First-principles data

r²SCAN predicts that Sc2BiS (No. 166) has a volume per atom of 21.9 Å³/atom.
r²SCAN gives Rh2CrGe (No. 225) a ΔHf of -0.39 eV atom⁻¹.
r²SCAN predicts that triclinic K2Mo4O13 has a compression modulus of 30 GPa.
r²SCAN predicts that Ir2VGa (I4/mmm) has a N_5d(EF) of Ir in states/(eV·Ir atom) of 0.36, a N_3d(EF) of V in states/(eV·V atom) of 1.22, a N_4s(EF) of Ga in states/(eV·Ga atom) of 0.021 and a N_4p(EF) of Ga in states/(eV·Ga atom) of 0.14.